Computed values

1. TiCoSi4 (R-3m), (11-20) facet, film thickness 5.4 Å: DFT (PBEsol) surface formation energy 1.93 J m-2
2. Au7Zn2Ga2 (Imm2), (0 1 0) facet, film thickness 18.5 Å: r2SCAN+SOC (remark: doubtful: it includes the strain energy of another functional's geometry) surface formation energy 0.63 J m-2
3. L21 MgNi2Sb, substitutional Pd on the Ni site, 1 in every 16 substituted: r2SCAN+rVV10 energy of substitution -0.55 eV
4. TiVMoCo (F-43m), (1 1 0) facet, film thickness 8.4 Å: HISS calculated VBM–CBM gap 0.00 eV
5. Li2CdSiTeSe3 (Cm): DFT (r2SCAN) bulk modulus K 36 GPa
6. BaSbAs (P3m1), substitutional Si on the As site, 1 in every 9 substituted: PET-OMat-S (machine-learned potential) energy of substitution 0.68 eV
7. TiNbAu (P4/nmm), neutral antisite Au on the Nb sublattice, 24-atom host supercell, chemical potentials taken from the elemental phases: r2SCAN+SOC (remark: doubtful: it includes the strain energy of another functional's geometry) E_f -0.41 eV
8. La2FeCoCGe2 (Cm): PET-OMat-S (machine-learned potential) modulus of rigidity (Hill average) 46.19 GPa, modulus of elasticity (Hill average) 117.2 GPa, Poisson's ratio (Hill) 0.268, polycrystalline longitudinal sound velocity 4.537 km s⁻¹, transverse sound velocity vt of the polycrystalline aggregate 2.554 km s⁻¹, Debye temperature from elastic wave velocities 320.3 K
9. Na2CdSnCl6 (R3), neutral Cl self-interstitial, 40-atom host supercell, chemical potentials taken from the elemental phases: r2SCAN+rVV10 E_f 0.47 eV
10. K3CuC4N4 (R3c), neutral N vacancy (site 1 of 2), 24-atom cell, from the pure elements: SevenNet-0 (machine-learned potential) E_f 5.42 eV
11. AlSeO4F (P-1), neutral O vacancy (site 1 of 4), 28-atom host supercell, chemical potentials taken from the elemental phases: DFT (r2SCAN) E_f 1.17 eV
12. V3Mo5N8 (P-3m1), neutral Mo vacancy (site 3 of 3), simulation box of 32 atoms: GAM DOS within ~0.4 eV of EF 0.499 states/eV per atom
13. CaLa2HfO6 (P2_1/c), (0 1 0) facet, film thickness 11.9 Å: HISS+SOC electron affinity 1.62 eV
14. MgScGa (F-43m), (1 1 0) facet, film thickness 6.8 Å: hybrid DFT (HSE06) calculated Eg^dir 0.205 eV
15. Co2AlSi, (110) film, about 8 Å thick (on the ordered crystal's own axes), with In for the outermost Al: HISS (remark: doubtful) spin polarization P close to the Fermi level 10.91 %
16. Zn3Ga2Si3N8 (Cmm2), neutral N vacancy (next to 1 Ga, 1 Si and 2 Zn), 32-atom cell, from the pure elements: hybrid DFT (HSE06) (remark: doubtful: it includes the strain energy of another functional's geometry) E_f 3.28 eV
17. Zr6GaBi (Pm-3), substitutional Hf on the Zr site, 1 in every 24 substituted: DFT (r2SCAN) unit cell dimension a 5.598 angstrom, average distance from the impurity site to the 14 nearest atoms 3.246 angstrom, volumetric strain based on volume per atom -0.131 %
18. ScPd2Ni (P4/mmm), neutral Ni vacancy, simulation box of 32 atoms: hybrid DFT (HSE06) (remark: doubtful: the cells may be in different spin or electronic states, so their differences needn't come from the stated change) DOS within ~0.4 eV of EF 0.329 states/eV per atom, spin polarization P close to the Fermi level -21.17 %, cell spin magnetic moment 2.376 Bohr magnetons, largest atomic spin magnetic moment 0.948 Bohr magnetons
19. Sc2Zn2Al (P4/mbm): PET-OMAD-S (machine-learned potential) elastic stiffness coefficient c44 67.15 GPa, Poisson's ratio (Hill) 0.257, polycrystalline longitudinal sound velocity 5.571 km s⁻¹, transverse sound velocity vt of the polycrystalline aggregate 3.186 km s⁻¹, Debye temperature from elastic wave velocities 401.9 K
20. BaCa2Mg2In2 (R-3m), (11-20) facet, film thickness 12.7 Å: hybrid DFT (HSE06) (remark: doubtful: it includes the strain energy of another functional's geometry) surface formation energy 0.73 J m-2
21. Ca6SO2Cl6 (P-31m): HSE06+D3 average electron effective mass 0.82 mₑ
22. CdAt2 (R-3m): DFT (PBEsol) calculated Eg^dir 1.292 eV
23. Ti4Cu2Al3Pt (Amm2): PET-OMat-S (machine-learned potential) bulk modulus K 128 GPa
24. K2HfH6 (P-62m), substitutional Na on the K site, 1 in every 12 substituted: DFT (PBEsol) energy of substitution 0.24 eV